Computed values

Q: What does PBE+D3(BJ) give for ZrTiS2Se2 [Pm] (+2.4% biaxial strain in the (100) plane)?
A: The energy relative to the unstrained cell is 9.277 meV/atom and the mean in-plane stress, positive in tension is 3.183 GPa.

Q: What does SevenNet-0 (machine-learned potential) give for monoclinic In2Au2O3S3 [C2, monoclinic]?
A: The lowest optical phonon at the zone centre (negative if imaginary) is 30.05 cm⁻¹.

Q: What does LDA (VWN) give for cubic NaHg3 [Pm-3m, cubic]?
A: The calculated band gap is 0.00 eV.

Q: What does GFN1-xTB (tight binding) give for trigonal ordered WS0.5Se1.5 [P-3m1, trigonal]?
A: The shear modulus (Hill average) is 39.31 GPa, the Young's modulus (Hill average) is 95.83 GPa, the elastic constant C11 is 187.9 GPa, the elastic constant C12 is 25.98 GPa and the elastic constant C13 is 11.59 GPa.

Q: What does Stillinger-Weber (force field) give for monoclinic Zn6SSe5 [Cm, monoclinic]?
A: The lowest optical phonon at the zone centre (negative if imaginary) is 67.06 cm⁻¹.

Q: What does GGA-PBE give for tetragonal ordered Ge0.2Si0.8C [I-4m2, tetragonal] (+1.6% biaxial strain in the (001) plane) (remark: doubtful)?
A: The hole mass (harmonic mean over directions) is 0.545 m_e.

Task: estimate the LDA result for orthorhombic Hf3MoN4 [Pmn21, orthorhombic].
Answer: longest distance from Mo to its first shell of neighbours 2.255 Å

Q: What does GGA-PBEsol give for hexagonal ZrSiC2 [P63mc, hexagonal] (-2.25% uniaxial strain along [0001])?
A: The mean electron mass is 0.50 m_e.